First-principles data

According to GGA-PBE, a sheet of InSbSeTe2 (cell parameters taken from BiSbSeTe2) (remark: doubtful) has a conduction band minimum below the vacuum level of 4.88 eV.

At the HSE06@PBE level, Mg5PbSeTe5 (P3m1) shows a calculated direct gap E_g,dir of 2.339 eV.

At the MACE-MPA-0 (machine-learned potential) level, Cu3Co3FeW (P-4m2) shows a lowest Γ-point phonon frequency excluding acoustic modes (imaginary reported as negative) of 99.20 cm-1.

At the WC level, CoCrLi2P2 (P-4m2) shows a ΔE_f of -0.64 eV atom⁻¹.

At the HSE06@PBE level, Al2GaYN4 (P-42m) (+5.4% [110]/[001] shear strain) shows a calculated direct gap E_g,dir of 3.644 eV.

At the DFT-LDA level, ZrSSe (P3m1) shows a cell volume per atom of 22.2 Å³ per atom.

At the MACE-MPA-0 (machine-learned potential) level, a sheet of GaInS2 (biaxial strain ε_∥ = +1%) (remark: without LO-TO splitting) shows a maximum zone-center phonon frequency (no LO-TO splitting) of 293 cm-1.

At the B3LYP level, CeSrO3 (P3m1) shows a calculated bandgap energy of 3.70 eV.

According to GGA-PBE, CaCdCo4O8 (F-43m) (at 10 GPa) has a cell volume per atom of 10.3 Å³ per atom.

According to GGA-PBE, PtCo2Ir (C2/m) has an electronic DOS in a window of about ±0.2 eV centered on the Fermi energy of 1.182 states/eV per atom, a ⟨v_F⟩ of 3.240 10⁵ m/s, a spin polarisation near the Fermi level of -35.01 % and a maximum site-projected spin moment of 1.864 μ_B.

At the r2SCAN meta-GGA level, a sheet of CdSeMoO6 shows a conduction band minimum below the vacuum level of 5.11 eV.

When CdS (wurtzite, zincblende) is measured, the hole mass is 0.8 m_e (300 K). According to PBE+U, CdS (P6_3mc) has a hole effective mass m_h* harmonically averaged over directions of 0.323 mₑ.